Calculated properties

According to LDA, IrPdNi4Ge4Si2 (space group I4mm) has an average volume per atom of 13.4 A^3/atom. At the rVV10 level, a N-for-S substitution (N_S) (next to 3 Nb) in NbMoS₂Se₂ (space group #44) (1/8 substitution) shows a density of electronic states g(E) within roughly 0.4 eV on either side of the Fermi level of 0.321 states/eV per atom.